According to rMS-RPBEl, Al2CuGaLa in I4mm, #107 ((001)-plane biaxial strain: +3%) has a density of states within about 0.2 eV of the Fermi energy of 0.306 states/eV per atom, an E(ε) − E(0) of 12.64 meV/atom and a half-trace of the in-plane stress tensor (compression negative) of 3.421 GPa.